Calculated properties

DFT (LDA) predicts that VSi2I6 (space group C2/m) has a mean electron effective mass of 1.04 electron masses.

PET-MAD-S 1.6 (machine-learned potential) predicts that ordered SnS1.75Te0.25 (space group Pm) (remark: doubtful: it includes the strain energy of another functional's geometry) has a formation energy of -0.4 eV per atom.

SevenNet-0 (machine-learned potential) predicts that YGa (space group Cmcm) (on the lattice of YSi) (remark: without LO-TO splitting) has a highest zone-center phonon frequency of 228 cm⁻¹.

SevenNet-0 (machine-learned potential) gives CuNiRh (space group P4mm) a bulk modulus of 177 GPa.

r²SCAN+rVV10 gives Ni3CoS4 (space group P-43m) a volume of 16 Å³ per atom.

DFT (LDA) gives τ-manganese aluminum (space group P4/mmm) (remark: without LO-TO splitting) a highest zone-center phonon frequency of 353 cm⁻¹.

DFT (r2SCAN) gives HfSnO3 (space group R3m) (remark: doubtful: two programs disagree under PBEsol) a mean linear thermal expansion coefficient at 300 K of 2.831 10⁻⁶/K.

DFT-PBEsol gives InNi3 (space group P6_3/mmc) (uniaxial strain ε = -1.6% along [1-100]) (remark: without LO-TO splitting) a highest zone-center phonon frequency of 271 cm⁻¹.

hybrid DFT (HSE06) gives Sr2AsI (space group R-3m) (-1.5% uniaxial strain along [1-100]) a computed band gap of 2.1 eV.

PET-OMAD-S (machine-learned potential) predicts that rocksalt barium monotelluride has a mean lattice thermal conductivity at 300 K of 6.289 W/(m K) and a mean lattice thermal conductivity at 300 K with a single isotope of each element of 6.403 W/(m K).

hybrid DFT (HSE06) predicts that NiTiNb2 (space group P4mm) (remark: doubtful: it includes the strain energy of another functional's geometry) has a formation energy of -0.1 eV per atom.

HSEsol gives ZnCoPtZr (space group I-4m2) a net magnetic moment of 0.3 μB per atom.

PET-OMat-S (machine-learned potential) predicts that PtZr (space group Pmma) (lattice fixed to that of TiPt) (remark: without LO-TO splitting) has a highest zone-center phonon frequency of 264 cm⁻¹.

DFT-PBEsol gives Ti2Si3C5 (space group Imm2) a mean electron effective mass of 0.49 electron masses.

DFT (r2SCAN) gives Ta4Nb5 (space group P-3m1) (on the lattice of Ta4W5) a resistivity from phonons at 300 K (in the basal plane) of 17.51 μΩ cm, a resistivity from phonons at 300 K (along c) of 17.97 μΩ cm, an electron-phonon coupling constant λ of 1.108 and an electrons' mean free path at 300 K of 2.955 nm.

hybrid DFT (HSE06) predicts that SnCuHf (space group P4/nmm) has a lowest optical phonon at the zone centre (negative if imaginary) of 55.04 cm⁻¹.